Computed values

| formula | case | theory | remark | result |
|---|---|---|---|---|
| 5-layer stack of WS2 in AbA BcB CaC AcA CaC stacking | sites labeled bottom to top, uppercase for anions and lowercase for cations | rev-vdW-DF2 | not checked against measurements | mean electrostatic potential at layer 2's atoms minus layer 1's (from the bottom) -52.3 mV; mean electrostatic potential at layer 3's atoms minus layer 2's (from the bottom) -61.2 mV; mean electrostatic potential at layer 4's atoms minus layer 3's (from the bottom) -0.9 mV; mean electrostatic potential at layer 5's atoms minus layer 4's (from the bottom) -8.1 mV |
| 5-layer stack of BN in Ab Bc Ca Bc Ca stacking | sites labeled bottom to top, uppercase for anions and lowercase for cations | r²SCAN+rVV10 | not checked against measurements | mean electrostatic potential at layer 2's atoms minus layer 1's (from the bottom) 143.2 mV; electron transfer upward from layer 1 to layer 2 -3.27 ×10¹² cm⁻²; mean electrostatic potential at layer 3's atoms minus layer 2's (from the bottom) 121.8 mV; electron transfer upward from layer 2 to layer 3 -3.23 ×10¹² cm⁻²; mean electrostatic potential at layer 4's atoms minus layer 3's (from the bottom) -118.3 mV; electron transfer upward from layer 3 to layer 4 3.28 ×10¹² cm⁻² |
| a 4-layer stack of WSe2 in AbA CaC AcA CbC stacking | sites lettered from the bottom, anions in capitals | r²SCAN+rVV10 | not checked against measurements | mean electrostatic potential at layer 2's atoms minus layer 1's (from the bottom) 53.8 mV; electron transfer upward from layer 1 to layer 2 -1.48 ×10¹² cm⁻²; mean electrostatic potential at layer 3's atoms minus layer 2's (from the bottom) 0.0 mV; electron transfer upward from layer 2 to layer 3 0.00 ×10¹² cm⁻²; mean electrostatic potential at layer 4's atoms minus layer 3's (from the bottom) -53.8 mV; electron transfer upward from layer 3 to layer 4 1.48 ×10¹² cm⁻² |
| AbA/CaC/AbA-stacked 3-layer MoS2 | sites labeled bottom to top, uppercase for anions and lowercase for cations | DFT (LDA) | not checked against measurements | mean electrostatic potential at layer 2's atoms minus layer 1's (from the bottom) 94.8 mV; mean electrostatic potential at layer 3's atoms minus layer 2's (from the bottom) -94.8 mV |